Calculated properties

crystal	symmetry	method	volume [Å³ per atom]
Mo2RhCo	Pmmm	DFT-PBEsol	13.4
La2AsBi	R-3m	PET-OMat-S (machine-learned potential)	33.1
FeAs4	C2/m	SevenNet-l3i5 (machine-learned potential)	18.6
Ba5Sr4Mg	P4/mmm	DFT-r2SCAN	58.1
Pd6Au4MgAl	Amm2	DFT-PBEsol	15.4
Sn3SSe5	P31m	vdW-DF3-opt1	25.2
CaP4	P2_1/c	DFT-HSE06	23.2
LaScSe2	R-3m	PET-MAD-S 1.6 (machine-learned potential)	24.3
LaYSc2O6	Pmn2_1	MACE-MPA-0 (machine-learned potential)	13.0
La4AlGa3O12	P-1	DFT-r2SCAN	11.6
Ag3Au3Cu	Imm2	DFT-PBEsol	16.1
CaMg2CdTe4	I4/mmm	rMS-RPBEl	29.2
Sc4TaP4N	Immm	DFT-PBEsol	16.1
YAgS2	P-421m	DFT (LDA)	20.4
Li3Ag8	C2/m	PET-OMAD-S (machine-learned potential)	16.0
Fe2Co2Al7	C2/m	PET-OMat-S (machine-learned potential)	13.3